First-principles data

Ga2SiTe (No. 122) was studied in HSE06, where its elastic modulus C44 equals 43.94 GPa, its polycrystalline Poisson's ratio ν (Hill average) equals 0.243, its aggregate compressional wave velocity VP equals 4.696 km s⁻¹, its aggregate shear-wave velocity VS equals 2.737 km s⁻¹ and its ΘD (elastic) equals 305.4 K. Within HSE06, the Ni_{Al} defect (site 3 of 6) in MnCu3Al6 (No. 156) (1 out of 24) is found to have an average DOS within approximately ±0.4 eV of the Fermi level of 0.261 states/eV per atom, a spin polarization around the Fermi energy of -29.54 %, a total spin magnetic moment of the cell of 12.41 μ_B and a maximum atom-resolved spin moment of 3.690 μ_B. Within MACE-MPA-0 (machine-learned potential), the Nb2CN (1 0 0) surface (No. 44) (thickness t = 4.5 Å) is found to have an E_surf of 2.29 J/m2. Within r²SCAN, the PtPd8 (0 0 1) surface (No. 139) (thickness t = 3.9 Å) is found to have a mean distance to the closest neighbouring atom of 2.682 angstrom, a distance between the top and bottom atomic planes of the slab of 2.083 angstrom and a closest atom–atom distance of 2.666 angstrom. Within PET-OMat-S (machine-learned potential), the Ni_{Pd} defect (4-fold site) in Pd2Si (No. 157) (1 out of 18) is found to have a ΔE_sub of 0.27 eV. Within HSE06, Mg2GaHg5Te8 (No. 121) (two solute atoms far from each other) (remark: doubtful: it includes the strain energy of another functional's geometry) is found to have an E_int of the pair (< 0 for attraction) of 0.396 eV. the RbKCaH4 (1 0 0) surface (No. 107) (thickness t = 4.4 Å) was studied in HSE06, where its distance between the top and bottom atomic planes of the slab equals 2.589 angstrom and its closest atom–atom distance equals 2.231 angstrom. The (110) surface of TiRuCoAl (F-43m) (8.3 Å film) was studied in PBEsol, where its average DOS within approximately ±0.2 eV of the Fermi level equals 0.558 states/eV per atom. Within HSE06+D3(BJ), a neutral Se vacancy (next to 1 Hf and 2 Zr) in HfZr3S4Se4 (P3m1) (36-atom cell) is found to have a theoretical largest gap near EF of 1.617 eV and a theoretical HOMO-LUMO gap of 0.000 eV. CoCuAl3 (R3m) was studied in PBEsol, where its lattice constant a equals 2.731 angstrom and its c equals 31.57 angstrom. NbNi (No. 123) was studied in PBEsol, where its bulk elastic modulus equals 210 GPa. The (10-11) surface of PbHfO3 (R-3) (13.9 Å film) was studied in HISS, where its ionization energy equals 6.18 eV. The V_{N}^{0} defect (site 4 of 8) in ordered Sn0.5Si2.5N4 (No. 6) (periodic cell with 28 atoms) was studied in HSE06, where its theoretical largest gap near EF equals 1.623 eV, its theoretical HOMO-LUMO gap equals 0.746 eV, its total spin magnetic moment of the cell equals 1 μ_B and its maximum atom-resolved spin moment equals 0.209 μ_B. Within PBEsol, ScHf4N4 (No. 87) is found to have an E_form of -1.75 eV per atom. the Sn3Ge4 (0 0 1) surface (No. 12) (12.8-Å-thick slab passivated with hydrogen) was studied in LDA, where its ionization energy equals 4.34 eV. Within vdW-DF-cx, MgGa2GeN4 (I-42m) is found to have a directional harmonic mean hole mass ⟨1/mh*⟩⁻¹ of 0.514 mₑ. The Hf_{Zr} defect (13-fold site) in Zr5Ru (No. 12) (1 out of 30) was studied in r²SCAN, where its average DOS within approximately ±0.4 eV of the Fermi level equals 1.081 states/eV per atom. Within r²SCAN, the Zn_{Te}^{0} defect (next to 4 Zn) in Mg2Zn3S3Te2 (No. 160) (periodic cell with 30 atoms) is found to have a theoretical largest gap near EF of 0.545 eV and a theoretical HOMO-LUMO gap of 0.545 eV. The As_{Te} defect (next to 1 Au and 2 Sb) in BaAuSbTe3 (No. 11) (1 out of 12) was studied in r²SCAN, where its ΔE_sub equals 0.63 eV. Within rMS-RPBEl, the YZr2Ga (0 0 1) surface (No. 63) (thickness t = 8.3 Å) (remark: doubtful: it includes the strain energy of another functional's geometry) is found to have an E_surf of 1.36 J/m2. The V_{Se}^{0} defect (site 1 of 2) in Zn4SSe2Te (No. 82) (periodic cell with 32 atoms) was studied in r²SCAN, where its average outward displacement of the defect's nearest neighbors equals -0.317 angstrom and its maximum change in position of a host atom equals 0.317 angstrom. Within PBEsol, Mg2HfTiO6 (No. 146) is found to have an E_form of -3.17 eV per atom. WMoSiGe3 (No. 38) was studied in r²SCAN, where its average DOS within approximately ±0.4 eV of the Fermi level equals 0.179 states/eV per atom. Within HSE06, a neutral Ag interstitial in CaAgZnSi2 (I-4m2) (25-atom cell, from the pure elements) (remark: doubtful: it includes the strain energy of another functional's geometry) is found to have a ΔEf of 2.60 eV.